Calculated properties

Crystal & Symmetry & System & Functional & Remark & Result \\
\hline
GaSb & F-43m & perfect screw dislocation, Burgers vector 1/2⟨110⟩, line along ⟨110⟩, lowest core structure found, dipole array with cores 21 Å apart & r2SCAN meta-GGA & not checked against measurements & minimum bond angle in the dislocation core 86 °; widest bond angle at the dislocation core 130 °; lowest Voronoi volume change per atom with respect to the bulk, dislocation core -7.2 %; maximum Voronoi volumetric strain of an atom in the core, relative to bulk 9.9 % \\
ZnSe & No. 216 & full 60° dislocation, Burgers vector 1/2⟨110⟩, line along ⟨110⟩, glide plane (111), lowest core structure found, dipole array with cores 19 Å apart & r2SCAN meta-GGA & not checked against measurements; the cell has little or no gap, so it may not be converged & lower end of the bond-angle range at the Se core 82 °; largest bond angle in the Se core 134 ° \\
InAs & No. 216 & Shockley partial with its Burgers vector at 90° to the dislocation line, Burgers vector 1/6⟨112⟩, line along ⟨110⟩, glide plane (111), core structure: glide set, with the double-period reconstruction, dipole array with cores 21 Å apart & r2SCAN meta-GGA & not checked against measurements & lower end of the bond-angle range at the As core 93 °; largest bond angle in the As core 132 °; min. ΔV_Voronoi/V_bulk, As core -5.5 %; maximum Voronoi volumetric strain of an atom at the As core, relative to bulk 5.9 % \\
C & No. 227 & undissociated screw dislocation, Burgers vector 1/2⟨110⟩, line along ⟨110⟩, lowest core structure found, dipole array with cores 10 Å apart & r2SCAN meta-GGA & not checked against measurements & minimum bond angle in the dislocation core 93 °; widest bond angle at the dislocation core 125 °; lowest Voronoi volume change per atom with respect to the bulk, dislocation core -6.3 %; maximum Voronoi volumetric strain of an atom in the core, relative to bulk 13.9 % \\
AlSb & F-43m & perfect screw dislocation, Burgers vector 1/2⟨110⟩, line along ⟨110⟩, core structure: shuffle set, in the middle of a six-membered ring, dipole array with cores 21 Å apart & r2SCAN meta-GGA & not checked against measurements & minimum bond angle in the dislocation core 90 °; widest bond angle at the dislocation core 131 °; lowest Voronoi volume change per atom with respect to the bulk, dislocation core -2.3 %; maximum Voronoi volumetric strain of an atom in the core, relative to bulk 1.0 % \\
InP & No. 216 & intrinsic Frank partial, Burgers vector 1/3⟨111⟩, line along ⟨110⟩, fault plane (111), lowest core structure found, dipole array with cores 18 Å apart & r2SCAN meta-GGA & not checked against measurements & lower end of the bond-angle range at the In core 90 °; largest bond angle in the In core 146 °; min. ΔV_Voronoi/V_bulk, In core -6.0 %; maximum Voronoi volumetric strain of an atom at the In core, relative to bulk 23.2 % \\
Ge & Fd-3m & 90° Shockley partial, Burgers vector 1/6⟨112⟩, line along ⟨110⟩, glide plane (111), core structure: glide set, with the single-period reconstruction, dipole array with cores 20 Å apart & r2SCAN meta-GGA & not checked against measurements & minimum bond angle in the dislocation core 96 °; widest bond angle at the dislocation core 134 °; lowest Voronoi volume change per atom with respect to the bulk, dislocation core -6.1 %; maximum Voronoi volumetric strain of an atom in the core, relative to bulk 7.0 % \\
GaN & P63mc & basal 30° Shockley partial, Burgers vector 1/3⟨1-100⟩, line along ⟨11-20⟩, glide plane (0001), core structure: Ga core: glide set, with its core atoms paired along the line; N core: glide set, unreconstructed, dipole array with cores 15 Å apart & r2SCAN meta-GGA & not checked against measurements; the cell has little or no gap, so it may not be converged & lower end of the bond-angle range at the N core 97 °; largest bond angle in the N core 131 ° \\
CdTe & F-43m & 30° Shockley partial, Burgers vector 1/6⟨112⟩, line along ⟨110⟩, glide plane (111), core structure: shuffle set, without the glide set's core column, dipole array with cores 21 Å apart & r2SCAN meta-GGA & not checked against measurements; the cell has little or no gap, so it may not be converged & lower end of the bond-angle range at the Te core 97 °; largest bond angle in the Te core 120 ° \\
GaAs & No. 216 & intrinsic Frank partial, Burgers vector 1/3⟨111⟩, line along ⟨110⟩, fault plane (111), lowest core structure found, dipole array with cores 18 Å apart & r2SCAN meta-GGA & not checked against measurements & lower end of the bond-angle range at the As core 88 °; largest bond angle in the As core 135 °; min. ΔV_Voronoi/V_bulk, As core -6.0 %; maximum Voronoi volumetric strain of an atom at the As core, relative to bulk 16.5 % \\
AlAs & F-43m & 90° Shockley partial, Burgers vector 1/6⟨112⟩, line along ⟨110⟩, glide plane (111), core structure: glide set, with the double-period reconstruction, dipole array with cores 20 Å apart & r2SCAN meta-GGA & not checked against measurements & lower end of the bond-angle range at the As core 94 °; largest bond angle in the As core 133 °; min. ΔV_Voronoi/V_bulk, As core -6.1 %; maximum Voronoi volumetric strain of an atom at the As core, relative to bulk 6.3 % \\
BP & No. 216 & 1/2⟨110⟩{001} edge dislocation, Burgers vector 1/2⟨110⟩, line along ⟨110⟩, glide plane (001), core structure: 5/7 ring, dipole array with cores 15 Å apart & r2SCAN meta-GGA & not checked against measurements; the crystal between the cell's cores is strongly sheared & lower end of the bond-angle range at the P core 95 °; largest bond angle in the P core 126 °; min. ΔV_Voronoi/V_bulk, P core -12.1 %; maximum Voronoi volumetric strain of an atom at the P core, relative to bulk 26.9 % \\
AlP & No. 216 & Shockley partial with its Burgers vector at 30° to the dislocation line, Burgers vector 1/6⟨112⟩, line along ⟨110⟩, glide plane (111), core structure: glide set, with its core atoms paired along the line, dipole array with cores 19 Å apart & r2SCAN meta-GGA & not checked against measurements & lower end of the bond-angle range at the P core 90 °; largest bond angle in the P core 125 °; min. ΔV_Voronoi/V_bulk, P core -5.3 %; maximum Voronoi volumetric strain of an atom at the P core, relative to bulk 8.7 % \\